NiCo<sub>2</sub>Pd in #156 by DFT-PBEsol (remark: without LO-TO splitting) → top optical phonon 312 cm⁻¹